Calculated properties

Formula	Symmetry	Case	Functional	Remark	Result
Aurivillius-phase SrBi2Ta2O9	Cmc21	C on Bi's site	DD-RSH-CAM	-	nearest-neighbour distance d_NN of C (neighbour: O), charge +1 1.24 Å; C displacement from the ideal lattice site, charge state +1 1.67 Å; nearest-neighbour distance d_NN of C (neighbour: O), charge -1 1.13 Å; C displacement from the ideal lattice site, charge state -1 0.25 Å
YAG (Y3Al5O12)	Ia-3d, cubic	C-for-O substitution	hybrid DFT (HSE06)	this charge state isn't settled	nearest-neighbour distance d_NN of C (neighbour: O), charge +6 1.24 Å; C displacement from the ideal lattice site, charge state +6 2.64 Å